Computed values

According to HSE06+D3(BJ), a sheet of WMo2S5Te (Cm) (1 layer) (remark: doubtful) has a VBM depth below vacuum of 5.59 eV. At the DFT (PBEsol) level, the (10-11) facet of magnesium lead fluoride Mg<sub>2</sub>PbF<sub>6</sub> (P-31m) (slab thickness = 10.3 Å) shows a VBM depth below vacuum of 7.53 eV. According to SCAN+rVV10, a sheet of palladium tin selenide PdSnSe<sub>4</sub> (C2/m) (1 ML) has a VBM depth below vacuum of 5.88 eV. According to HISS, the (010) facet of MgZn<sub>3</sub>SeTe<sub>3</sub> (Cm) (slab thickness = 4.3 Å) has a VBM depth below vacuum of 6.60 eV. At the r²SCAN+SOC level, the (110) surface of YScIn2N4 (P4mm) (11.7 Å film) shows a VBM depth below vacuum of 3.97 eV. According to r2SCAN meta-GGA, a (100) film of NiSiSe (approximately 8 Å thick) has a VBM depth below vacuum of 4.79 eV. At the HSEsol+SOC level, the (100) facet of CsRbBr<sub>2</sub>F<sub>2</sub> (I4mm) (slab thickness = 4.2 Å) shows a VBM depth below vacuum of 5.75 eV. According to r2SCAN meta-GGA, the (11-20) facet of lead tin selenide Pb<sub>3</sub>Sn<sub>2</sub>Se<sub>5</sub> (R-3m) (slab thickness = 6.4 Å) has a VBM depth below vacuum of 4.25 eV. According to HSE06 hybrid DFT, the (11-20) facet of magnesium beryllium zinc sulfide MgBe<sub>2</sub>Zn<sub>2</sub>S<sub>5</sub> (R3m) (slab thickness = 3.7 Å) has a VBM depth below vacuum of 7.14 eV. According to DFT-LDA, the (001) surface of CuGaOS (P21/c) (5.9 Å film) has a VBM depth below vacuum of 5.93 eV. According to r2SCAN meta-GGA, the (11-20) facet of sodium beryllium antimonide NaBeSb (P6<sub>3</sub>/mmc) (slab thickness = 6.2 Å) has a VBM depth below vacuum of 4.59 eV. At the rVV10 level, a sheet of Te<sub>2</sub>As<sub>2</sub>Se (R-3m) (2-layer stack) shows a VBM depth below vacuum of 5.04 eV. At the DFT (PBEsol) level, the (010) facet of RbAgH<sub>2</sub>Br<sub>4</sub> (I222) (slab thickness = 12.1 Å) shows a VBM depth below vacuum of 5.93 eV. According to DFT-LDA, the (101) facet of magnesium zirconium nitride MgZrN<sub>2</sub> (I4<sub>1</sub>/amd) (slab thickness = 8.0 Å) has a VBM depth below vacuum of 4.60 eV. According to DFT-LDA, a sheet of cadmium(II) bromide (R-3m) (1 ML) has a VBM depth below vacuum of 7.10 eV. According to HSE12s, the (101) facet of lanthanum gold oxide LaAuO (P4/nmm) (slab thickness = 7.0 Å) has a VBM depth below vacuum of 3.87 eV.